| Formula | Space group | Case | Functional | Remark | Electron affinity [eV] |
|---|---|---|---|---|---|
| In2AlSb3(0 1 0) | Imm2, orthorhombic | 13.5 Å film | r²SCAN | - | 3.77 |
| CdZn4S2Se3 | R3m | (11-20) surface, 6.0 Å film | PBEsol | - | 3.82 |
| KCaBiI6(11-20) | P312, trigonal | 11.8 Å film | r²SCAN | - | 4.26 |
| InAl3As2Sb2(11-20) | P3m1, trigonal | 6.4 Å film | MS-B86bl | - | 4.28 |
| strontium molybdate(0 0 1) | P21/c, monoclinic | 10.5 Å film | HSE06 | - | 2.70 |
| AgZnGaTe3(0 1 0) | Cm, monoclinic | 10.8 Å film | r²SCAN | - | 3.70 |
| Na4GaI5(1 1 0) | C2/m, monoclinic | 8.6 Å film | r²SCAN | - | 2.11 |
| MgPSe3 | - | Te substituting for Se in a sheet, 1 in 24 | PBEsol | - | 3.94 |
| Ti2Ru3Sb2 | R3m | (11-20) surface, 10.9 Å film | N12 | - | 3.71 |
| Li3Ba2TaN4(0 0 1) | C2/c, monoclinic | 4.8 Å film | r²SCAN | - | 0.88 |
| Ag2SiSe3(1 0 0) | Cmc21, orthorhombic | 18.0 Å film | PBEsol | - | 4.37 |
| Cs2SrMnBr6(10-10) | P-3m1, trigonal | 6.7 Å film | r2SCAN+rVV10 | - | 2.27 |
| YZnAsO(11-20) | R-3m, rhombohedral | 5.9 Å film | r²SCAN | - | 2.94 |
| Pb3S2Se(0 1 0) | P21/m, monoclinic | 6.0 Å film | HSE06 | - | 2.64 |
| MgZnTe2(1 1 0) | I-42d, tetragonal | 15.5 Å film | HSE06 | - | 3.13 |
| MgCd4Se2Te3(11-20) | R3m, rhombohedral | 6.7 Å film | HSE03 | - | 3.68 |
| CuAl2Se3I(0 1 0) | Cm, monoclinic | 7.8 Å film | r²SCAN | - | 4.11 |
| SiTe | C2 | sheet, 2 layers | r2SCAN+rVV10 | - | 3.65 |
| V2CdBr6 | C2/m, monoclinic | atomically thin sheet, 2 layers | r2SCAN+D3(BJ) | not the ground state | 3.26 |
| Sn3Pt2S10 | C2/m, monoclinic | atomically thin sheet, 1 layer | rVV10 | - | 5.00 |
| CdPSe2S | C2/m, monoclinic | atomically thin sheet, 1 layer | r2SCAN+D3(BJ) | - | 3.95 |
| PtS2Cl2 | C2/m, monoclinic | atomically thin sheet, 1 layer | vdW-DF2 | - | 6.33 |
| silver tetrachloroaurate | - | point defect Cl(Au)[0] in a sheet, 36-atom cell | PBEsol | - | 5.79 |
| Cd2Zn2Se3Te | R3m | (11-20) surface, 8.4 Å film | HSE06 | - | 3.80 |